r2SCAN gives yttrium cobalt arsenide (YCo₂As₂) in P4/nmm a resistivity times mean free path along worst axis of 36.9 ×10⁻¹⁶ Ω m² and a spin polarisation of current of 26 %.